DFT results

AFQMC gives rhombohedral BSiAsN<sub>4</sub> [R3] a cohesive energy of 5.244 eV/atom.